Computed values

According to a test of r2SCAN+U+rVV10's magnetic order (no splitting calculated), Rb2VI4Cl2 (space group C2/m, #12) (remark: not an altermagnet) has an average altermagnetic spin splitting (HSE06) of 0.000 eV.
At the a test of r2SCAN+rVV10's magnetic order (no splitting calculated) level, KTiO2 (space group P41212, #92) (remark: not an altermagnet) shows an average altermagnetic spin splitting (HSE06) of 0.000 eV.
At the r2SCAN+U level, MnFeSc2O6 (space group P31m, #157) shows a calculated band gap Eg of 1.27 eV.
At the DFT-r2SCAN level, Be2B6O11 (space group P-1, #2) shows an E_form of -2.63 eV atom⁻¹.
According to DFT-HSE06, MgIn2S4 (space group Imma) has a calculated lowest direct bandgap of 1.98 eV.
According to linear response in PBEsol, tetragonal Nb3Si has an electron-phonon coupling constant of 0.40.
At the r2SCAN+U level, CuNiHfO4 (space group Pc, #7) shows a calculated band gap Eg of 0.83 eV.
At the r2SCAN+rVV10 level, Cu5TeS4 (space group P-3m1, #164) shows a mass density of 5.28 g/cm3, an E_hull (compound itself excluded from the hull) of 11 meV/atom, a cohesive energy Ec of 3.79 eV atom⁻¹ and a DOS at the Fermi level of 0.56 per eV per atom.
According to r2SCAN+rVV10, FeGa3O6 (space group P-6m2, #187) has a V/N of 10.2 Å³ per atom.
At the DFT-r2SCAN level, KCu2Cl4F (space group P-1, #2) shows an E_form of -1.34 eV atom⁻¹.
According to r2SCAN+rVV10, In2SnO4 (space group C2/c, #15) has an E_form of -1.73 eV atom⁻¹.
According to r2SCAN+U+rVV10, BiCoMn2O6 (space group Pc) has a mass density of 7.35 g/cm3 and an E_hull (compound itself excluded from the hull) of 61 meV/atom.
At the PBEsol+DMFT at 600 K with a fixed double counting, paramagnetic level, Zr3Co3GaGe2 (space group P-62m, #189) (double counting: fixed, bands: pbesol, kelvin: 600) shows an energy gap from paramagnetic DMFT of 0.0 eV, a DMFT mass enhancement 1/Z of 1.91, a DMFT Sommerfeld coefficient Cel/T per formula unit of 46.7 mJ/(mol K²), a maximum single-axis long-lived local moment of the paramagnetic phase from DMFT of 0.63 Bohr magnetons and a largest instantaneous local magnetic moment along one axis from DMFT of 1.54 Bohr magnetons.
At the DFT-r2SCAN level, Cr6PdGa4 (space group P4/mmm, #123) shows an E_form of -0.14 eV atom⁻¹.
At the DFT-HSE06 level, GdRuO3 (space group Cmcm, #63) shows a calculated band gap Eg of 2.14 eV.
According to r2SCAN+U+rVV10, Ni2ZrRuCl12 (space group P2/c) has a mass density of 3.27 g/cm3 and an E_hull (compound itself excluded from the hull) of 6 meV/atom.
At the r2SCAN+rVV10 level, Rh2ZrS5 (space group C2/m, #12) shows a mass density of 5.08 g/cm3, an E_hull (compound itself excluded from the hull) of 54 meV/atom and a cohesive energy Ec of 5.15 eV atom⁻¹.
At the DFT-r2SCAN level, TiMnSi2 (space group Pbam) shows a bulk modulus B0 of 156 GPa.
According to DFT-r2SCAN, Ag2ZnRuO4 (space group C2/m, #12) has a V/N of 12.8 Å³ per atom.
According to DFT-r2SCAN, Na5LiB6O12 (space group P1, #1) has a mass density of 3.17 g/cm3, an E_hull (compound itself excluded from the hull) of 79 meV/atom and a cohesive energy Ec of 5.64 eV atom⁻¹.
At the DFT-r2SCAN level, ZrNbMn2FeZn (space group C2/m) shows an E_form of -0.09 eV atom⁻¹.
According to DFT-r2SCAN, Zn2Fe2Tc2O9 (space group P-3c1, #165) has a bulk modulus B0 of 206 GPa.
According to DFT-HSE06, Cd2TeSe (space group P-4m2, #115) has a calculated band gap Eg of 1.32 eV.
At the r2SCAN+rVV10 level, Fr4SrCdTe4 (space group I222, #23) shows a bulk modulus B0 of 15 GPa.
According to r2SCAN+U, Ni2In2O5 (space group P-1, #2) (remark: the magnetic order is undecided) has a net spin moment of 0.11 μ_B/atom.
According to r2SCAN+rVV10, La5Sb4P (space group R3m, #160) has an E_form of -1.56 eV atom⁻¹.
At the DFT-r2SCAN level, Ag2PdAl (space group P4mm, #99) shows a V/N of 15.8 Å³ per atom.
At the DFT-r2SCAN level, Tb4FeNi3C3 (space group Ama2, #40) shows a V/N of 16.3 Å³ per atom.
According to DFT-PBEsol, the (1 1 2) surface of Fe5Si3 (space group I4/mcm, #140) has a work function of 4.70 eV.
At the DFT-r2SCAN level, the (1 1 2) surface of ZnGa2S4 (space group P-42m, #111) shows a surface energy of 0.61 J/m^2.
According to DFT-r2SCAN, Ca2WAl (space group Imma, #74) has an E_form of -0.07 eV atom⁻¹.
According to r2SCAN+rVV10, AgGeBr3 (space group P1) has a mass density of 4.96 g/cm3, an E_hull (compound itself excluded from the hull) of 19 meV/atom and a cohesive energy Ec of 2.83 eV atom⁻¹.